DFT results

formula, space group, theory, ΔEf [eV atom⁻¹]
Ba3Au4In4, No. 71, DFT-r2SCAN, -0.7
MgTi4Se8, C2/m, DFT-r2SCAN, -1.3
NaCuNpSe3, Cmcm, DFT-r2SCAN, -1.3
Y2Ni4RhAs3, No. 115, DFT-r2SCAN, -0.8